Computed values

## amorphous InGaZnO4, O atom (bonded to 2 In and 1 Ga; 3.20 Å from the defect) at interstitial H (charge -1; as H on metal; nearest metals Ga at 1.8 Å, In at 1.9 Å, Ga at 2.7 Å, Zn at 3.0 Å and In at 3.1 Å)
DFT (r2SCAN) results
remark: such values missed their lab check; a learned potential made the glass; usually not the lowest form at this charge
nuclear quadrupole coupling constant C_Q of ¹⁷O: 6.21 MHz
quadrupolar asymmetry parameter ηQ: 0.41

## non-crystalline In–Ga–Zn oxide with [In]:[Ga]:[Zn] = 2:3:1, O atom (bonded to 2 In and 1 Ga; 3.19 Å from the defect) at an O vacancy holding two H (charge +2; as one H on metal and a hydroxyl; the missing O was bonded to 1 In and 2 Ga; nearest metals Ga at 2.0 Å, In at 2.0 Å, Ga at 2.5 Å, Zn at 3.5 Å and Ga at 3.5 Å)
HSE06 on r2SCAN geometries results
remark: such values missed their lab check; a learned potential made the glass
nuclear quadrupole coupling constant C_Q of ¹⁷O: 5.39 MHz